amorphous SiO$_2$ after drying, with exposed, strained Si and a free OH coverage of 1.4 per nm², (tert-butyl)phosphine adsorbed, surface cell area 1.45 nm² / optB88-vdW//r2SCAN+rVV10 (remark: not checked against measurements; one patch of a glass that a learned potential made; the slab has a lower form) / molecular adsorption energy, E(surface + molecule) − E(surface) − E(molecule) -1.36 eV